According to PBE0-1/3, C12H14MnN4O14 (space group P-1) has a computed band gap of 2.22 eV. According to TM, ZrNb3AlN5 (space group Imm2) (on the lattice of ZrNb3CrN5) has a computed band gap of 0.00 eV. At the PBEsol+SOC level, UPt2Ge2 (space group P4/nmm) shows a computed band gap of 0.00 eV. In experiments on it, the band gap is 0 eV (CaBe2Ge2 type, a metal, no gap). According to WC, BaVS3 (space group Cmc21) has a computed band gap of 0.00 eV. According to WC, Rh4Ir2In2BC (space group I4/mmm) has a computed band gap of 0.00 eV. At the DFT-PBEsol level, Sr2CuO2I (space group R-3m) (-2.4% biaxial strain in the (0001) plane) shows a computed band gap of 2.49 eV. According to DFT-HSE06, Pu4SeS3 (space group Pm-3m) (+2.4% biaxial strain in the (001) plane) has a computed band gap of 0.00 eV. According to DFT-HSE06, Sc2Al3BN6 (space group R3) (+2% biaxial strain in the (0001) plane) has a computed band gap of 4.23 eV.